DFT results

According to DD-PBE0 on HSE06 geometries, the In–Fe complex (In_Si–Fe_i) in silicon-I (charge 0, spin 3/2, about C2v symmetry, nucleus: Si with 4 Si at 2.34 to 2.36 Å, 4.57 Å from the atom with the most spin, mean of 4 alike) has a spin-up minus spin-down electron count in the atom's Voronoi cell of 0.012 electrons.